Computed values

HfO2 [Pca21], C on O's site next to Sc on Hf's site, in its lowest form at each charge
functional: HSE06
remark: the supercell may bias an open shell's anisotropy; not checked against measurements
min eig(Pij), elastic dipole tensor, q = +2, EF − E_VBM = 0 (positive for expansion): -1.0 eV
intermediate principal double-force moment of the defect (elastic dipole, positive = expansive), charge +2, Fermi level at the top of the valence band: 9.3 eV
largest elastic dipole eigenvalue at charge +2, Fermi energy at the valence-band maximum (positive if the lattice expands): 12.3 eV

reaction AlCl3* → AlCl2* + Cl* on Al-terminated RuAl(100) precovered with 2.5 acac per nm², 1.61 nm² cell, acac: acetylacetonate
functional: harmonic transition-state theory on rev-vdW-DF2
remark: this method missed its lab check on clean surfaces' barriers; the saddle has no imaginary mode on a rigid slab; any barrier to entering the layer is left out; may be too fast, as any rise to the separated fragments isn't counted
log10 of the reactive sticking coefficient at 300 °C, neglecting site blocking by the layer: 0.0

added Al atom in a-Al2SiO5, defect charge 0, energetically preferred site of each cell, arithmetic mean over cells
functional: r²SCAN+rVV10 on r²SCAN geometries
remark: not checked against measurements; a learned potential made the glass; charge or spin leaves the guest in some cells
E_sol (ref. bulk Al): 0.92 eV

HCOOH* → COOH* + H* on Ir(211) at a MeCp precoverage of 1.6 nm⁻², surface cell area 1.82 nm²
functional: harmonic transition-state theory on r²SCAN+rVV10//rev-vdW-DF2
remark: the same calculation in rev-vdW-DF2 missed its lab check on clean surfaces' barriers
log10 of the forward rate constant in s⁻¹ at 200 °C: 12.0
log10 of the forward rate constant in s⁻¹ at 300 °C: 12.1
log10 of the forward rate constant in s⁻¹ at 400 °C: 12.2
base-10 logarithm of the per-site reverse rate constant in s⁻¹ at 300 °C and unit coverages: 1.2

exchange reaction InF3(g) + GeH4(g) → InHF2(g) + GeH3F(g)
functional: CCSD(T)//ωB97X-D3(BJ)
remark: not checked against measurements
ΔH of reaction at 298 K: -32.2 kJ mol⁻¹

bare rutile TiO2(110), F atom (in F4Mo; bonded to Mo, and to Ti of the surface) of reacted MoF6 (split into F4MoO (with O from the slab, on O and Ti) and 2 × F (on Ti)), coverage 0.87 per nm²
functional: HSE06 ΔSCF on r²SCAN+rVV10 geometries
remark: its lab check passed, but had no case like this; other products may be lower
F 1s core-level binding energy (CLBE, from the surface's pre-adsorption vacuum level, aligned to one measured peak): 690.46 eV

YAl3N4 [Cm], Li on Y's site, an ordered alloy, with the pure elements as reservoirs
functional: HSE06
remark: not converged with the cell's size; a hybrid suits this metal reservoir poorly; not checked against measurements
formation energy with the Fermi level at midgap: 3.19 eV
preferred defect charge q with the electron chemical potential at mid-gap: 0.00 e
charge-state 0 formation energy (EF at the VB maximum): 3.19 eV

amorphous multicomponent oxide with In, Ga and Zn cations in a mole ratio of 5:1:3, Zn atom (neighbours O at 1.95, 1.95, 1.97 and 2.09 Å; nearest metal In at 2.85 Å; 2.23 Å from the defect) at an O vacancy (charge +2; the missing O was bonded to 2 In and 2 Zn; nearest metals In at 2.1 Å, Zn at 2.2 Å, In at 2.6 Å, Zn at 2.8 Å and In at 3.4 Å)
functional: HSE06 on r²SCAN geometries
remark: such values missed their lab check; a learned potential made the glass
C_Q (e²qQ/h) of ⁶⁷Zn: 21.8 MHz
asymmetry parameter η of the electric field gradient tensor: 0.74

amorphous In-Ga mixed oxide with a molar In-to-Ga ratio of 1:5, O atom (bonded to 3 Ga; 2.66 Å from the defect) at an O vacancy with two H 4.0 and 5.8 Å away (charge +2; as one H on metal and a hydroxyl; the missing O was bonded to 3 Ga; the metals nearest to the vacant site are Ga at 2.1 Å, Ga at 2.2 Å, Ga at 2.6 Å, Ga at 2.8 Å and Ga at 3.0 Å)
functional: r2SCAN
remark: such values missed their lab check; a learned potential made the glass; includes a lasting rearrangement of the glass
electric quadrupole coupling constant C_Q of the O-17 nucleus: 5.83 MHz
asymmetry parameter η of the electric field gradient tensor: 0.14

the gas-phase ligand exchange Ti(CH3)2Br2 + Al(CH3)3 → Ti(CH3)3Br + Al(CH3)2Br
functional: r²SCAN-D4//ωB97X-D3(BJ)
remark: not checked against measurements
ΔH of reaction at 298 K: 22.1 kJ mol⁻¹

NH3* → NH2* + H* on Rh(211) at a MeCp precoverage of 1.7 nm⁻², surface cell area 1.78 nm²
functional: harmonic transition-state theory on RPBE//rev-vdW-DF2
remark: the layer has a lower arrangement that the search missed
log10 of the forward rate constant in s⁻¹ at 200 °C: -1.0
log10 of the forward rate constant in s⁻¹ at 300 °C: 1.3
log10 of the forward rate constant in s⁻¹ at 400 °C: 2.9
base-10 logarithm of the per-site reverse rate constant in s⁻¹ at 300 °C and unit coverages: -2.7

second intermediate in the aqueous cleavage of the B-N bond of B(NH2)2-NHB(NH2)2 (a cluster model of boron nitride) by OH⁻, 3 further explicit waters, etchant at 1 mol/L, associative path; at this point: adduct
functional: B3LYP-D4/C-PCM
B–N_LG distance (LG: leaving group): 1.665 Å
new B–O bond length: 1.479 Å
angle θ between the newly formed bond and the bond to the leaving group (LG): 106 degrees